Within DFT-LDA, Hf2TiSe3Te3 [P3m1] (remark: doubtful: it includes the strain energy of another functional's geometry) is found to have a formation energy of -1.04 eV/atom.
Within PET-OMat-S (machine-learned potential), orthorhombic Zr₃SiP [Cmcm] is found to have a formation energy of -0.96 eV/atom.
monoclinic C₇H₅As [Pc] was studied in r²SCAN+D3(BJ), where its formation energy equals 0.26 eV/atom.
NaLa2O3H [Immm] was studied in GGA-PBEsol, where its formation energy equals -2.32 eV/atom.